bare Ir(111) slab, surface Ir atom (bonded to H and 9 Ir; level with the adsorbate-free surface's top heavy atom; one of 3 alike) beside the adsorbed product of the step SiHMe3 → SiMe3* + H*, 0.98 nm⁻² coverage / r²SCAN on r²SCAN+rVV10 geometries (remark: the product may have lower forms) / net Bader charge of the iridium atom in the ground state: -0.02 e / final-state Bader charge of Ir, including the core-hole charge: -0.17 e